LiBa3OsO6 (space group R-3c) was studied in r²SCAN shifted to the HSE06 gap, where its n_o(589 nm) equals 2.17 and its index of refraction for c-polarized light (589 nm) equals 2.30.
Within r²SCAN+U, KFeCrF6 (potassium iron chromium fluoride) (space group C2/c) is found to have a ΔE_hull of 13 meV/atom and a density ρ of 3.09 g cm⁻³.
Within r²SCAN+rVV10, Pu2Br8F (space group C2/m) is found to have a N(E_F) including spin-orbit coupling of 0.51 per eV per atom.
Within r²SCAN+rVV10, Sb3As (space group Pmm2) is found to have a theoretical band-gap energy of 0.0 eV.
Sc2Pd3Si2 (space group Pbam) was studied in r2SCAN meta-GGA, where its mean Bader effective charge Q_B of Sc equals 1.64 e, its mean Bader effective charge Q_B of Pd equals -1.07 e and its mean Bader effective charge Q_B of Si equals -0.02 e.
Within r2SCAN meta-GGA, ScMgCo4B4 (scandium magnesium cobalt boride) (space group P4/mmm) is found to have a shortest B–B bond length of 1.97 Å, a NN Co–B separation of 2.02 Å, a NN Mg–B separation of 2.64 Å and a NN Sc–B separation of 2.65 Å.
intermetallic MoRu3 (space group Pmmn) was studied in r2SCAN meta-GGA, where its dip position in the reflection spectrum equals 570 nm and its reflectivity at the bottom of the spectral dip equals 64 %.
Within r²SCAN+rVV10, LaCu2Sb2O4Te2 (space group I4/mmm) is found to have a Drude plasma frequency of 2.72 eV, a root-mean-square Fermi velocity of 5.23 ×10⁵ m/s, a resistivity–mean free path product (ρλ) of 37.4 ×10⁻¹⁶ Ω m², a minimum plasma frequency of 0.69 eV, a highest plasma frequency ω_p in any direction of 3.29 eV and a product of bulk resistivity and mean free path (ρ_0λ) along the optimal axis of 25.8 ×10⁻¹⁶ Ω m².
KCuUTe3 (potassium copper uranium telluride) (space group Cmcm) was studied in r²SCAN+rVV10, where its n(K 3p) per atom summed over filled states equals 6.0, its occupied K 3p band center relative to the valence band maximum equals -14.07 eV, its n(Cu 3d) per atom summed over filled states equals 9.8, its occupied Cu 3d band center relative to the valence band maximum equals -2.18 eV, its n(U 6d) per atom summed over filled states equals 2.5 and its n(U 5f) per atom summed over filled states equals 3.0.
TiVB4 (titanium vanadium boride) (space group Immm) was studied in r2SCAN meta-GGA, where its imaginary part of the dielectric constant due to interband transitions at 0.5 eV equals 50, its imaginary part of the dielectric constant due to interband transitions at 0.75 eV equals 33, its imaginary part of the dielectric constant due to interband transitions at 1 eV equals 23, its imaginary part of the dielectric constant due to interband transitions at 1.25 eV equals 22, its imaginary part of the dielectric constant due to interband transitions at 1.5 eV equals 22 and its imaginary part of the dielectric constant due to interband transitions at 2 eV equals 22.
Within r²SCAN+rVV10, LiPuH2Cl8 (space group P-1) is found to have a NN H–Cl separation of 1.30 Å, a NN Pu–Cl separation of 2.50 Å and a NN Li–Cl separation of 2.54 Å.
Within r2SCAN meta-GGA, Li3LuSb2 (lithium lutetium antimonide) (space group P-3m1) is found to have an average Bader volume per Li atom of 3.8 Å^3, an average Bader volume per Lu atom of 16.9 Å^3 and an average Bader volume per Sb atom of 47.9 Å^3.